1. Ca3YO4 (space group No. 221): r2SCAN bulk modulus 131 GPa
2. RhNbO4 (space group I41md): r2SCAN energy of formation -2.07 eV/atom
3. Cu7Ge (space group No. 225): r2SCAN density 9.07 g/cm³, energy above competing phases 7 meV/atom, cohesive energy 3.88 eV/atom, states at Fermi level 0.23 per eV per atom
4. RbK2BiSe3 (space group P213), interstitial H: r2SCAN+rVV10, against HSE06's band edges defect's deepest level, from the nearer band edge 1.39 eV, defect's donor level, below the conduction-band bottom 1.39 eV, defect's acceptor level, above the valence-band top 2.04 eV
5. BiSb3O6 (space group P4332): r2SCAN+rVV10 density 6.52 g/cm³, energy above competing phases 23 meV/atom, cohesive energy 4.22 eV/atom
6. SrCa3Y2Hf8Cu3Te6 (space group No. 139), compare: mixture: RPBE against the same mixture relaxed again energy in RPBE above the mixture of its competing phases 39 meV per atom
7. ordered Ni2Sn0.5Ge0.5 (space group No. 11), (001) facet, spin-unpolarized: r2SCAN work function 4.54 eV
8. CuSe2O7 (space group No. 15): r2SCAN+U+rVV10 energy of formation -0.66 eV/atom
9. FeCo (space group No. 227), (331) facet: r2SCAN work function 4.45 eV
10. PaSiSe (space group No. 139): r2SCAN volume 21.4 Å³/atom
11. MgHg2Se2S (space group Cmc21): HSE06 with spin-orbit coupling where it matters, at 300 K density-of-states mass of the holes in HSE06 0.85 mₑ
12. Y2CuAl3 (space group No. 194), (10-11) facet: r2SCAN surface energy 1.39 J/m2